DFT results

According to optB88-vdW, lead on the bismuth site (Pb_Bi) in monoclinic Na₂YBiTe₄ (P2/m) (1-in-4 replacement) (remark: doubtful: it includes the strain energy of another functional's geometry) has an energy of substitution of 0.32 eV.

At the optPBE-vdW level, tin on the bismuth site (Sn_Bi) in hexagonal BaCuBi (P6₃/mmc) (1-in-8 replacement) shows an energy of substitution of 0.47 eV.

According to MACE-MPA-0 (machine-learned potential), molybdenum on the niobium site (Mo_Nb) (next to 2 C and 4 N) in tetragonal TiNb₃C₂N₂ (I4/mmm) (1-in-12 replacement) has an energy of substitution of 1.20 eV.

At the GGA-PBEsol level, indium on the tantalum site (In_Ta) in α-Ta₂C (P3̄m1) (1-in-18 replacement) shows an energy of substitution of 3.36 eV.

At the BEEF-vdW level, mercury on the aluminum site (Hg_Al) (next to 6 Al, 2 Cu, 2 Ti and 2 W) in orthorhombic Ti₂WCuAl₈ (Amm2) (1-in-24 replacement) (remark: doubtful: it includes the strain energy of another functional's geometry) shows an energy of substitution of 1.45 eV.

At the SevenNet-0 (machine-learned potential) level, cobalt on the ruthenium site (Co_Ru) (next to 5 As and 1 P) in monoclinic ordered RuAs₁.₅P₀.₅ (Pm) (1-in-8 replacement) shows an energy of substitution of 0.26 eV.

According to PET-OMat-S (machine-learned potential), bromine on the tellurium site (Br_Te) in tetragonal V₂Te (P4/nmm) (1-in-8 replacement) (remark: doubtful: it includes the strain energy of another functional's geometry) has an energy of substitution of 0.03 eV.

At the r²SCAN level, indium on the tin site (In_Sn) (11-fold site) in orthorhombic Sr₃Sn₅ (Cmcm) (1-in-20 replacement) shows an energy of substitution of 0.08 eV.

At the r²SCAN level, aluminum on the indium site (Al_In) in monoclinic InGa₃As₂Sb₂ (C2) (1-in-4 replacement) shows an energy of substitution of -0.26 eV.

According to SevenNet-l3i5 (machine-learned potential), phosphorus on the selenium site (P_Se) in hexagonal YTlSSe (P6₃mc) (1-in-8 replacement) has an energy of substitution of 1.91 eV.

According to HSE06, Cd substituting for Cu in AgCuInGaSe4 (I-4) (1 in 4) has an energy of substitution of 0.63 eV.

At the r2SCAN+rVV10 level, vanadium on the germanium site in scheelite-type ZrGeO₄ (1-in-8 replacement) shows an energy of substitution of -2.06 eV.

At the HSE06 level, hafnium on the molybdenum site (Hf_Mo) in beta-MoGe₂ (I4/mmm) (1-in-16 replacement) shows an energy of substitution of 0.43 eV.

According to r²SCAN, antimony on the zinc site (Sb_Zn) (next to 1 Se and 3 Te) in trigonal ordered ZnSe₀.₅Te₀.₅ (P3m1) (1-in-18 replacement) (remark: doubtful) has an energy of substitution of 3.34 eV.

According to r²SCAN, nickel on the tantalum site (Ni_Ta) in trigonal TaSi₂ (P3₂12) (1-in-9 replacement) has an energy of substitution of 2.52 eV.

According to r²SCAN, gadolinium on the hafnium site (Gd_Hf) (8-fold site) in hexagonal Hf₅Si₃ (P6₃/mcm) (1-in-20 replacement) has an energy of substitution of 1.44 eV.

At the GGA-PBEsol level, Cd substituting for In in NiCu2In (P4/mmm) (1 in 8) shows an energy of substitution of 0.29 eV.

At the r²SCAN level, phosphorus on the nitrogen site (P_N) in tetragonal CaCo₂Si₂N (I4/mmm) (1-in-5 replacement) shows an energy of substitution of 2.49 eV.

According to LDA, zinc on the silver site (Zn_Ag) in hexagonal Ag₂V₃S₆Te (P6̄2m) (1-in-6 replacement) (remark: doubtful: it includes the strain energy of another functional's geometry) has an energy of substitution of -0.33 eV.

At the GGA-PBEsol level, cobalt on the copper site (Co_Cu) (6-fold site) in rhombohedral Cu₄GaP₁₀ (R3m) (1-in-8 replacement) shows an energy of substitution of 0.31 eV.

At the SevenNet-0 (machine-learned potential) level, lithium on the copper site (Li_Cu) (14-fold site) in rhombohedral Cu₁₇In₂ (R3̄m) (1-in-34 replacement) shows an energy of substitution of -0.49 eV.

At the r²SCAN level, gallium on the gold site (Ga_Au) in tetragonal Nb₃Au₂ (I4/mmm) (1-in-10 replacement) shows an energy of substitution of -0.02 eV.

At the MS1 level, calcium on the strontium site (Ca_Sr) in orthorhombic BaSr₂Pd (Cmcm) (1-in-12 replacement) (remark: doubtful: it includes the strain energy of another functional's geometry) shows an energy of substitution of -0.05 eV.

At the GGA-PBEsol level, bromine on the sulfur site (Br_S) (next to 5 Ag) in monoclinic Ba₂LaAg₅S₆ (C2/m) (1-in-12 replacement) (remark: doubtful: it relaxed to a cell whose proportions differ from the given one's by over 8%) shows an energy of substitution of 0.76 eV.